1. Pb2 S1 Se2 Sn2 Te1 in Amm2: LDA+SOC (remark: doubtful: it includes the strain energy of another functional's geometry) mixing enthalpy with respect to Amm2 Pb<sub>2</sub>Sn<sub>2</sub>S<sub>3</sub>Te and Amm2 Pb<sub>2</sub>Sn<sub>2</sub>Se<sub>3</sub>Te 4.533 meV/atom